Simulation summary

* rocksalt CrC, (110) in-plane biaxial strain of -1.6%: HSE06 hybrid DFT lowest optical phonon at the zone centre (negative if imaginary) 355.1 cm⁻¹